Calculated properties

HSE06 (CP2K, on relaxed structures) run on a-SiO2 model D O migration path O→Si⁴⁺→O (site 40, θ(Si-O-Si) = 123°, 128°) finished: reaction energy of the hop = 1.31 eV, migration energy = 2.71 eV